DFT results

With DFT-PBE, we obtain for ZrHfCN (space group P3m1, trigonal) an atomic volume of 12.4 Å³ per atom.

Calculations on B2 AlFe (+2% uniaxial strain along [001]) with MACE-MPA-0 (machine-learned potential) yield a frequency of the lowest Γ-point optical mode (negative values denote imaginary frequencies) of 287.0 cm⁻¹.